[r2SCAN] amorphous In-Zn oxide (In:Zn = 1:1), O atom (neighbours Zn at 1.93 Å (which has 4 O), Zn at 1.97 Å (3 O), In at 2.21 Å (5 O), In at 2.49 Å (5 O); 2.77 Å from the defect) at an O vacancy with one H 2.2 Å away (charge -1; as H on metal; the missing O was bonded to 2 In and 1 Zn; the metals nearest to the vacant site are In at 1.6 Å, In at 1.8 Å, Zn at 2.3 Å, In at 3.2 Å and In at 3.3 Å) (remark: such values missed their lab check; a learned potential made the glass; the structure isn't a minimum in HSE06; it may ionize in a larger cell; metals trap two of the electrons, and in HSE06 such forms are almost never as stable as charge +1): NQCC C_Q for ¹⁷O = 2.73 MHz, EFG asymmetry parameter η = 0.23
[G0W0@ωB97X-D3(BJ)//ωB97X-D3(BJ)] gaseous Si(OMe)3(Me-amd), name: (N,N'-dimethylacetamidinato)trimethoxysilane (remark: not checked against measurements): ionisation energy of occupied level 30, counted from the highest, degenerate levels grouped = 29.1 eV, ionisation energy of occupied level 31, counted from the highest, degenerate levels grouped = 30.5 eV, ionisation energy of occupied level 32, counted from the highest, degenerate levels grouped = 31.4 eV